At the HSE06 level, B<sub>Si</sub> in high-pressure clinoenstatite (MgSiO<sub>3</sub>) [C2/c] (on 1 of 8 sublattice sites) shows a substitution energy of 4.0 eV. At the PBEsol+D3(BJ) level, CdAlAsSe(11-20) surface [R3m] (4.1 Å thick film) shows an electron affinity of 3.6 eV. At the HSE06 level, anti-B-sesquioxide-type Mg<sub>3</sub>N<sub>2</sub>(100) surface (15.3 Å thick film) shows an ionization energy of 4.7 eV. At the HSE06 level, SnSiTe<sub>3</sub> [P-1] shows a theoretical gap between filled and empty levels of 0.136 eV. According to LDA, Co<sub>Al</sub> in Cu<sub>3</sub>AlTe<sub>4</sub> [P-43m] (on 1 of 4 sublattice sites) has a density of states within about 0.4 eV of the Fermi level of 0.505 states/eV per atom. According to LDA, HfCoGe(001) surface [Pnma] (3.6 Å thick film) (remark: doubtful: it includes the strain energy of another functional's geometry) has a surface energy of 2.5 J/m². According to PBEsol, Pd<sub>2</sub>InSb(010) surface [P2<sub>1</sub>/c] (9.4 Å thick film) (remark: doubtful: this method may have relaxed the cell to another structure than the given one) has a density of states within about 0.2 eV of the Fermi level of 0.464 states/eV per atom. At the sX-LDA level, LiScI<sub>4</sub> [C2/m] shows a theoretical band gap of 2.3 eV. According to PBEsol, Cu<sub>Co</sub> in Mn<sub>3</sub>Co [Pm-3m] (on 1 of 8 sublattice sites) (remark: doubtful) has a lattice constant a of 3.457 Å, a mean distance from the doped site to its 12 nearest neighbours of 2.494 Å and a change in volume per atom of 1.502 %. At the r2SCAN level, Mg<sub>4</sub>MnSTe<sub>4</sub>(100) surface [I-4] (9.8 Å thick film) shows a largest spin moment on one atom of 4.382 μB. According to r2SCAN+rVV10, Sb<sub>Sn</sub> (next to 6 S) in ordered SnS<sub>1.5</sub>Se<sub>0.5</sub> [P3m1] (on 1 of 8 sublattice sites) has a theoretical gap between filled and empty levels of 0.000 eV. At the r2SCAN+D3(BJ)-ATM level, Sr<sub>3</sub>Pd<sub>4</sub>Bi<sub>2</sub>Sb<sub>2</sub> [P-3m1] shows a formation energy of -0.8 eV per atom.